{"formula": "one H2O inserted into the amorphous InGaZnO4 network as either an intact molecule or a pair of hydroxyls", "case": "at a site beside a void where it rests at charge 0 as two hydroxyls, with O bonded to Ga at 1.96 Å, Zn at 2.12 Å, In at 2.40 Å, and O bonded to Ga at 1.98 Å, Zn at 1.99 Å", "xc": "HSE06 (relaxed in HSE06)", "remark": "a learned potential made the glass; not checked against measurements, and a related check on crystals missed; one site in one model", "reaction energy for dissociation of the molecule into two hydroxyls [eV]": -0.45}
{"formula": "Cu (111), bare", "case": "reaction C4H10O3P* → C4H10O2P* + O* at a full inhibitor layer of butylphosphonic acid (bound by BuPO3H2 → PC4H10O3* + ½ H2; 5.4 per nm²), 1.48 nm² supercell", "xc": "transition-state theory on rev-vdW-DF2//r²SCAN+rVV10", "remark": "r2SCAN+rVV10 missed its lab check on layers' densities and losses; other bonds change too", "Arrhenius parameter E_a for the forward rate constant at 250 °C [eV]": 2.23, "log10 k_fwd (k_fwd in s⁻¹) at 250 °C": -8.2, "log10(forward TOF / s⁻¹) at 250 °C, without the back reaction": -8.2}
{"formula": "gas-phase reaction AsH2(SiH3) → AsH2 + SiH3", "xc": "CCSD(T)//PBE0-D3(BJ)", "enthalpy of bond dissociation at 298 K [kJ/mol]": 270.5}
{"formula": "gaseous SiEt(OMe)2", "case": "name: ethyldimethoxosilicon", "xc": "r²SCAN-D4//ωB97X-D3(BJ)", "remark": "not checked against measurements", "vertical ionization potential [eV]": 7.16, "adiabatic ionization energy [eV]": 5.98, "vertical first electron affinity [eV]": 0.24, "adiabatic electron affinity (EA_a) [eV]": 0.99, "anion vertical electron detachment energy (VEDE) [eV]": 1.70}
{"formula": "IrH(PF3)* → Ir(PF3)* + H* on Ir(111)", "xc": "optB88-vdW//rev-vdW-DF2", "remark": "this method puts whole depositions too far uphill", "ΔE of reaction with adsorbates at infinite separation [eV]": 0.12}
{"formula": "Cl-Si(100)(2×1) with one Si-Cl bond on each dimer atom", "case": "one impact of a neutral 15 eV Ar atom, incident along the normal, aimed at a point 0.1 Å from the middle of the widest gap between the top atoms, on a line that passes 1.90 Å from Si 1.2 Å below the top and 0.15 Å from Si 2.5 Å below the top, slab at 0 K, at the moment of the greatest force on the projectile", "xc": "r²SCAN", "remark": "not checked against measurements; one trajectory, not a mean", "potential energy referenced to the undisturbed surface and a distant projectile [eV]": 9.37}
{"formula": "decomposition of HCHO* into CH2* and O* over the Mo/Si-terminated (110) facet of MoSi2 in its tetragonal phase", "xc": "rev-vdW-DF2", "remark": "this method missed its lab check", "activation energy (E_a) relative to the adsorbed reactant state [eV]": 0.80, "transition-state level on the energy profile, with the gas-phase reactant as zero [eV]": -1.14}
{"formula": "Hf(NEt2)4 adsorbed on β-Si3N4(0001) with 6.0 F and 6.0 NH per nm²", "case": "adsorbed without dissociation, 0.67/nm²", "xc": "RPBE-D3//r²SCAN+rVV10", "remark": "not checked against measurements", "ΔE_ads (negative means binding) [eV]": -0.80}